## MnPBr in Pca21, (100) surface, 5.8 Å film
DFT-LDA results
remark: not the ground state
E_vac − EF: 5.19 eV

## C54 TiSi2 (001), t_film = 4.3 Å
GGA-PBEsol results
E_vac − EF: 4.07 eV
measured: TiSi2 (Fddd): work function 4 eV (approximate mid-value of reported values)

## AlPdLi2 (110) in F-43m, t_film = 10.8 Å
GGA-PBEsol results
E_vac − EF: 3.84 eV

## fluorite-type LaH2 in Fm-3m, (311) surface, 10.1 Å film
GGA-PBEsol results
E_vac − EF: 2.54 eV

## InTa4Te4Se4 (001) in F-43m, t_film = 16.8 Å
GGA-PBEsol results
E_vac − EF: 4.68 eV

## Mo2WTa2 (100) in C2/m, t_film = 19.6 Å
GGA-PBE results
E_vac − EF: 3.98 eV

## WTa2 (100) in Fmmm, t_film = 8.1 Å
DFT-LDA results
E_vac − EF: 3.54 eV

## hexagonal MgB2 (11-20), t_film = 10.6 Å
vdW-DF-cx results
E_vac − EF: 4.27 eV

## CuCo (001) in P2/m, t_film = 18.2 Å
GGA-PBE results
E_vac − EF: 4.87 eV

## PtTiSe3Te, isolated sheet
GGA-PBE results
remark: doubtful
E_vac − EF: 4.52 eV

## ordered Sc0.5In0.5N (010) in C2/m, t_film = 4.8 Å
GGA-PBEsol results
E_vac − EF: 4.14 eV

## NiAs-type MnSb in P63/mmc, (10-10) surface, 14.2 Å film
GGA-PBEsol results
E_vac − EF: 4.61 eV